3C-carborundum in F-43m, #216, Li_C, +1 charge state with 2 unpaired electrons, Li displaced to an interstitial-like position next to a vacancy by r2SCAN + T-matrix (remark: not checked against measurements; the defect's scattering is probably a little low; a charged defect's resonance can depend on the cell's size; leaves out scattering by the defect's spin or reorientation; rough, as a distortion around the defect is nearly unstable) → lowest resonance frequency of phonon scattering from scattering phase shifts, sharp and broad resonances alike 2.6 THz
β-trisilicon tetranitride, Sr_Si, q = -2, off-site relaxation to a geometry resembling Sr_i + neighboring vacancy by r2SCAN + T-matrix (remark: not checked against measurements; the defect's scattering is probably a little low; a charged defect's resonance can depend on the cell's size; this method makes the pure crystal's conductivity far too high) → lowest resonance frequency of phonon scattering from scattering phase shifts, sharp and broad resonances alike 2.7 THz
diamond (carbon), Sb_C, in the q = +1 charge state by PBEsol (partly with r2SCAN force constants) + T-matrix (remark: not checked against measurements; from a small supercell, whose images affect the defect strongly) → lowest resonance frequency of phonon scattering from scattering phase shifts, sharp and broad resonances alike 6.5 THz